At the GGA-PBEsol level, the (100) surface plane of SiSn (Pmm2) (10.5 Å film, hydrogen-capped) shows a centre-to-centre vertical distance between the film's highest and lowest atoms other than hydrogen of 8.619 Å and a minimum pair distance r_min (H atoms omitted) of 2.345 Å. At the LDA level, the (001) surface plane of Co-Ni-Cu compound Co2NiCu2 (Immm) (6.2 Å film) shows a total magnetic moment per atom of 0.8 Bohr magnetons per atom. At the GGA-PBEsol level, the (110) surface plane of tantalum diarsenide (TaAs2) (C2/m) (6.2 Å film) shows a work function of 5.0 eV. At the WC level, MgCd4SSe4 (Imm2) shows a computed largest energy gap near the Fermi level of 0.829 eV and a computed ε(lowest unoccupied) − ε(highest occupied) of 0.829 eV.